With transition-state theory on HSE06-D3(BJ)//r2SCAN+rVV10, we obtain for the etch step (*N)SiF3 + H2O(g) → *NH + SiF3(OH)(g) (H2O breaking the last Si-N back bond; once the site has reacted with 2 HF; the site also has a dative bond to *NH2) on amorphous Si3N4 substrate covered with NH2 at 4.3 per nm² and NH at 4.3 per nm² (Si site with initial bond lengths Si–F 1.61, 1.61 and 1.63 Å, Si–N 1.73 and 2.15 Å, cleavage of the 1.73 Å bond, 1.16 nm² surface cell) (remark: r2SCAN+rVV10 missed its lab check on barriers; its edge-sharing tetrahedra may be unusually reactive; one patch of a glass that a learned potential made; one site of one small amorphous model; the surface is metastable, as it has a lower form) a log10(r/s⁻¹) for barrier crossing per vacant site from the gas at 1 Torr and 25 °C of -12.4, a log10(r/s⁻¹) for barrier crossing per vacant site from the gas at 1 Torr and 250 °C of -6.6, a log10(r/s⁻¹) for barrier crossing per vacant site from the gas at 1 Torr and 600 °C of -3.3, a log10 of the forward rate constant (s⁻¹) at 25 °C, starting from the adsorbed reactant of -8.6, a log10 of the forward rate constant (s⁻¹) at 250 °C, starting from the adsorbed reactant of -0.3 and a log10 of the forward rate constant (s⁻¹) at 600 °C, starting from the adsorbed reactant of 4.1.